First-principles data

formula	symmetry	theory	result
Zn4Se2STe	I-42m	MACE-MPA-0+D3(BJ) (machine-learned potential)	E_form -0.6 eV atom⁻¹
CdGaAsSe	R3m	r2SCAN meta-GGA	lowest Γ-point phonon frequency excluding acoustic modes (imaginary reported as negative) 45.37 1/cm